## Rh2Ni3 (space group I4/mmm, #139)
LDA results
density of states within about 0.2 eV of the Fermi level: 2.076 states/eV per atom
spin polarisation near the Fermi level: -14.29 %
largest spin moment on one atom: 0.420 μB

## TiAl3-type Pd3In (space group I4/mmm), +1.5% uniaxial strain along [110]
HSE06 results
density of states within about 0.2 eV of the Fermi level: 0.267 states/eV per atom
mean Fermi velocity: 9.467 10⁵ m/s
energy relative to the unstrained cell: 1.017 meV/atom
uniaxial stress, positive in tension: 1.285 GPa